Mo2CoB2 (P4/mbm) | r2SCAN (remark: the magnetic order is undecided) | net moment 0.00 μB/atom
Pb2DyTaO6 (C2/c) | HSE06 (remark: 4f levels left out) | calculated least direct gap 3.72 eV
CsCaHF2 (P4/mmm) | r2SCAN+rVV10 | net moment 0.00 μB/atom
tungsten(IV) sulfide (R-3m), gap: HSE06, wavelength: 589, thickness: 500 | r2SCAN+D4 with independent particles and HSE06's gap, where absorption reaches 1 per μm (remark: by direct transitions alone, 0.51 eV above the indirect gap) | photon energy at which absorption reaches 1 per μm 2.28 eV